Calculated properties

Crystal, Symmetry, Functional, Result, measured
Co2Pd2Pt, I4/mmm, r²SCAN, density 12.86 g/cm³; cohesive energy 4.73 eV/atom; states at Fermi level 0.678 per eV per atom, -
triclinic AgGa₅Se₈, P1, r²SCAN+rVV10, density 5.29 g/cm³; energy above competing phases -7 meV/atom, -
cubic FeLi₃O₄, I-43m, r²SCAN+U, density 3.56 g/cm³; energy above competing phases 15 meV/atom, -
Ca14Ti13H2O39, Pm, r²SCAN+U, density 3.81 g/cm³; energy above competing phases 30 meV/atom, -
Ba4TiTe2O12, R-3m, r²SCAN, density 6.53 g/cm³; energy above competing phases 22 meV/atom; cohesive energy 5.17 eV/atom, -
tetragonal InKSe₂, I4/mcm, r²SCAN, density 4.49 g/cm³; energy above competing phases -75 meV/atom; cohesive energy 3.19 eV/atom, -
ScZr2Cu2, I4/mmm, PBEsol, density 6.61 g/cm³; energy above competing phases 21 meV/atom; states at Fermi level 1.19 per eV per atom, -
orthorhombic Ni₂₀Po₃Se₄Ta₄Te, Amm2, r²SCAN+rVV10, density 9.64 g/cm³; energy above competing phases 25 meV/atom; cohesive energy 5.03 eV/atom; states at Fermi level 0.44 per eV per atom, -
tetragonal Ag₂AsCsTe₂Zn₂, P-4m2, r²SCAN+rVV10, density 6.32 g/cm³; energy above competing phases 123 meV/atom; cohesive energy 2.72 eV/atom, -
orthorhombic AlCuLi, Imma, r²SCAN, density 3.64 g/cm³; energy above competing phases 61 meV/atom; cohesive energy 3.20 eV/atom; states at Fermi level 0.29 per eV per atom, -
tetragonal CdF₃Rb, I4/mcm, r²SCAN, density 4.94 g/cm³; energy above competing phases -14 meV/atom; cohesive energy 3.58 eV/atom, "CdF3Rb (perovskite (cubic), Pm-3m): density 4.971 g/cm³ (298 K, X-ray)"
orthorhombic Hf₈N₉, Immm, r²SCAN, density 12.48 g/cm³; cohesive energy 7.40 eV/atom; states at Fermi level 0.212 per eV per atom, -
orthorhombic GeI₆Sn₂, Fddd, r²SCAN+rVV10, density 4.98 g/cm³; energy above competing phases 20 meV/atom; cohesive energy 2.62 eV/atom, -
tetragonal ordered Cu₃Ta₀.₂Nb₀.₈S₄, P-42m, r²SCAN, density 4.40 g/cm³; energy above competing phases 18 meV/atom; cohesive energy 4.47 eV/atom, -
orthorhombic Cs₂NaTaTe₄, Fddd, r²SCAN+rVV10, density 4.67 g/cm³; energy above competing phases 28 meV/atom; cohesive energy 3.57 eV/atom, -
triclinic Ag₄AuGa₃O₃₂S₈, P-1, r²SCAN, density 4.36 g/cm³; cohesive energy 4.18 eV/atom, -